Task: estimate the HSE06 result for Dy$_2$LaRb$_3$Te$_6$ in C2/m (remark: 4f levels left out).
Answer: theoretical E$_g$ 2.05 eV

Task: estimate the HSE06 result for IrCs$_2$F$_6$ in P-3m1.
Answer: theoretical E$_g$ 2.19 eV

Q: What does r2SCAN give for SnFe$_2$CrC in C2/m?
A: The theoretical E$_g$ is 0.00 eV.

Task: estimate the r2SCAN result for Sr2NiRhZn6 in Fm-3m.
Answer: theoretical E$_g$ 0.00 eV

Task: estimate the HSE06 result for In2Se5 in Cc.
Answer: theoretical E$_g$ 1.89 eV

Q: What does HSE06 give for C13H9AuCl3N in P-1?
A: The theoretical E$_g$ is 2.07 eV.

Task: estimate the HSE06 result for C$_{28}$H$_{26}$N$_4$NiO$_{10}$ in P-1.
Answer: theoretical E$_g$ 3.60 eV

Task: estimate the HSE06 result for NaCaFe2Si4O12 in P1.
Answer: theoretical E$_g$ 1.41 eV

Task: estimate the GW (G₀W₀@r2SCAN) result for ZnCdS$_2$ in Pmc2$_1$.
Answer: theoretical E$_g$ 2.88 eV

Task: estimate the HSE06 result for Gd$_2$P$_3$N$_7$ in P-42$_1$m.
Answer: theoretical E$_g$ 4.44 eV

Q: What does HSE06 give for FeN$_4$H$_{10}$S$_2$O$_8$ in P-1?
A: The theoretical E$_g$ is 4.22 eV.

Task: estimate the HSE06 result for PtPdSe$_2$ in P-4m2.
Answer: theoretical E$_g$ 0.37 eV